Calculated properties

We ran HSE12 on CaTiPd<sub>2</sub> in P4/mmm (fixed CaTiNi<sub>2</sub> cell) and found that its calculated band gap is 0.00 eV.
We ran HSEsol on HfZr<sub>2</sub>Se<sub>3</sub>Te<sub>3</sub> in P3m1 (at p = 1.5 GPa) and found that its calculated band gap is 0.00 eV.
We ran HSE on ordered Mg<sub>0.2</sub>Cd<sub>0.4</sub>Zn<sub>0.4</sub>S in Imm2 (ε<sub>biax</sub> = +0.5% in the (001) plane) and found that its calculated band gap is 2.76 eV.
We ran HSE on CdBe<sub>2</sub>S<sub>2</sub>Se in Imm2 and found that its calculated band gap is 2.66 eV.
When Hg<sub>3</sub>GeS<sub>4</sub> in P1 is calculated with r2SCAN+D3(BJ), the calculated band gap is 1.84 eV.
We ran r2SCAN+D4 on ordered In<sub>0.2</sub>Ga<sub>0.6</sub>Al<sub>0.2</sub>N in Imm2 and found that its calculated band gap is 1.68 eV.
When 4H-SiC in P63mc (+0.5% biaxial strain in the (10-10) plane) is calculated with HSE03, the calculated band gap is 2.86 eV. Measurements on unstrained SiC (4H, P63mc) find a band gap of 3.3 eV.
When Nb2Os in P-3m1 is calculated with WC, the calculated band gap is 0.00 eV.